orthorhombic La2GeSi3 (Fmmm) by r2SCAN → ε′(633 nm) -12, imaginary part of the dielectric function at 633 nm 16